First-principles data

InGaN2 (P4/mmm) by LDA (remark: doubtful: it includes the strain energy of another functional's geometry) => E_mix (ref. GaN and InN, both Fm-3m) 123.9 meV/atom